Computed values

Lu₃S₄Zr (space group Pm3̄m) | PBE | energy of formation -1.68 eV/atom
Ba₂InO₆Sb (space group P4/mmm) | r2SCAN+rVV10 | volume 14.3 Å³/atom
B3 titanium(IV) carbide | MS2 | mean electron mass 0.48 m_e
AlLu₂N₃ (space group P3̄m1), at 3 gigapascals | PBE | lattice constant a 3.226 Å | lattice constant c 7.804 Å | density 9.892 g/cm³ | mean distance to the nearest neighbour 2.248 Å | mean distance from the Lu site to its 6 nearest neighbours 2.327 Å
ScHgInC2 (space group P-4m2) | PET-OMAD-S (machine-learned potential) | volume 17.4 Å³/atom
CoF₄Mg (space group Cmmm) | SevenNet-0 (machine-learned potential) | bulk modulus 77 GPa
rhenium ditelluride (space group Pa3̄) | PBE (remark: doubtful: it includes the strain energy of another functional's geometry) | energy relative to the R3m structure 62.67 meV/atom
NiSi2 (space group Fm-3m), +1.8% shear strain between [001] and [110] | PBEsol | density of states within about 0.2 eV of the Fermi level 0.299 states/eV per atom | mean Fermi velocity 6.532 10⁵ m/s | energy relative to the unstrained cell 0.951 meV/atom | shear stress 1.348 GPa
CHfN₂Ta₂ (space group P3m1) | r2SCAN+rVV10 | theoretical band gap 0.00 eV
carbon (space group R3̄m), under biaxial strain of -1% in the (0001) plane | rev-vdW-DF2 | strain normal to the (0001) plane -0.251 %
4H-zinc monosulfide (space group P6₃mc), [112̄0], [11̄00] shear strain component = +4.5% | MACE-MPA-0 (machine-learned potential) | energy relative to the unstrained cell 3.780 meV/atom | shear stress 1.338 GPa
YAlO3 (space group R32) | r2SCAN | shear modulus (Hill average) 81.20 GPa | Young's modulus (Hill average) 212.9 GPa | elastic constant C11 333.6 GPa | elastic constant C12 160.0 GPa | elastic constant C13 124.1 GPa
HoPdV (space group P6̄2m) | PBE | lattice constant a 6.610 Å | lattice constant c 4.663 Å
Pb₃SeSi (space group P3m1) | r2SCAN | energy of formation -0.02 eV/atom
AlGa₄InN₆ (space group P3m1), -2% uniaxial deformation along [0001] | PET-MAD-S 1.6 (machine-learned potential) | volume 11.7 Å³/atom
Hg₂SSe (space group P4̄m2) | PBE | volume 28.9 Å³/atom